First-principles data

r²SCAN+rVV10 predicts that a 6-atom iron cluster on the bare (0001) face of β-Si3N4 (putative global minimum, unreacted with the surface) (remark: this method missed its lab check; an atom lies within the surface; its magnetic state differs between methods; the surface is metastable, as it has a lower form; the flat form isn't level) has a single-atom removal energy, referenced to an isolated adatom on the surface of -0.12 eV.
PBEsol predicts that a 4-atom Fe cluster on the bare RuO2(110) surface (putative global minimum, unreacted with the surface) (remark: the same calculation in r2SCAN+rVV10 missed its lab check; rests on an intact structure that is metastable against reacting with the surface; the slab's magnetism may be an artefact) has a single-atom removal energy, referenced to an isolated adatom on the surface of 0.74 eV.
PBEsol predicts that a 6-atom Au cluster on bare InP(110) (lowest form found, unreacted with the surface) (remark: the same calculation in r2SCAN+rVV10 missed its lab check; may include a change of the surface itself; rests on an intact structure that is metastable against reacting with the surface; the program warned about an electronic state; the flat form isn't level) has a single-atom removal energy, referenced to an isolated adatom on the surface of 1.13 eV.
rev-vdW-DF2 gives a 4-atom Mg cluster on bare rutile TiO2(110) (lowest form found, unreacted with the surface) (remark: the same calculation in r2SCAN+rVV10 missed its lab check; the program warned about an electronic state; depends on the slab's thickness) a single-atom removal energy, referenced to an isolated adatom on the surface of -0.46 eV.
PBEsol predicts that a 4-atom Sn cluster on Si(111), with one CH3 on each top Si atom (lowest form found, unreacted with the surface) (remark: the same calculation in r2SCAN+rVV10 missed its lab check; may include a change of the surface itself) has a single-atom removal energy, referenced to an isolated adatom on the surface of 3.55 eV.
RPBE predicts that Nb_4 on bare CoSi2(111) terminated by a Si-Co-Si trilayer (putative global minimum, unreacted with the surface) (remark: the same calculation in r2SCAN+rVV10 missed its lab check; a much lower form counts as reacted only by a slightly stretched bond; rests on an intact structure that is metastable against reacting with the surface; the flat form isn't level) has a single-atom removal energy, referenced to an isolated adatom on the surface of -1.16 eV.
r²SCAN+rVV10 gives a 3-atom Nb cluster on monolayer MoSe2 (lowest form found, unreacted with the surface) (remark: this method missed its lab check; rests on an intact structure that is metastable against reacting with the surface) a single-atom removal energy, referenced to an isolated adatom on the surface of 3.14 eV.